Calculated properties

ordered In₀.₈Al₀.₂P in No. 119 by r2SCAN → lowest optical phonon at the zone centre (negative if imaginary) 56.96 cm⁻¹, mean lattice thermal conductivity at 300 K 32.11 W/(m K), lattice thermal conductivity across the c axis at 300 K 36.51 W/(m K), mean lattice thermal conductivity at 300 K with a single isotope of each element 32.23 W/(m K)
ordered Ti₀.₅Hf₀.₅Ir in No. 123 by SevenNet-l3i5 (machine-learned potential) → lowest optical phonon at the zone centre (negative if imaginary) -46.04 cm⁻¹
GeSbSe₃ in No. 148, uniaxial [11̄00] strain of -0.5% by rVV10 → lowest optical phonon at the zone centre (negative if imaginary) 34.08 cm⁻¹
ordered InAs₀.₂₅Sb₀.₇₅ in No. 25, (001)-plane biaxial strain: +1% by PET-OMat-S (machine-learned potential) → lowest optical phonon at the zone centre (negative if imaginary) 37.54 cm⁻¹